Computed values

Calculations on RuPt2Al4 intermetallic [R-3m] (-1% uniaxial strain along [0001]) with PET-OMAD-S (machine-learned potential) yield a volume of 15 Å³/atom. Calculations on VCuAl intermetallic [I4mm] with WC yield a volume of 13 Å³/atom.